First-principles data

## Al(CH2CHCH2)(N(CH3)2)2 adsorbed on Ni2Al3(10-11) terminated by aluminum
detailed balance with unit sticking on optB88-vdW//rev-vdW-DF2 results
remark: the same calculation in rev-vdW-DF2 missed its lab check on binding energies
log10 of the desorption rate constant in s⁻¹ (200 °C): -14.5
log10 of the desorption rate constant in s⁻¹ (300 °C): -8.1
log10 of the desorption rate constant in s⁻¹ (400 °C): -3.7

## AlH3(N(CH3)3) adsorbed on Al-terminated NiAl(100)
detailed balance with unit sticking on RPBE//rev-vdW-DF2 results
remark: the same calculation in rev-vdW-DF2 missed its lab check on binding energies
log10 of the desorption rate constant in s⁻¹ (200 °C): -1.9
log10 of the desorption rate constant in s⁻¹ (300 °C): 1.5
log10 of the desorption rate constant in s⁻¹ (400 °C): 3.9

## cyclo-C(CHCHO)CHCHCHCH adsorbed on Rh(100)
detailed balance with unit sticking on r2SCAN+rVV10//rev-vdW-DF2 results
remark: the same calculation in rev-vdW-DF2 missed its lab check on binding energies
log10 of the desorption rate constant in s⁻¹ (200 °C): -39.6
log10 of the desorption rate constant in s⁻¹ (300 °C): -29.2
log10 of the desorption rate constant in s⁻¹ (400 °C): -22.0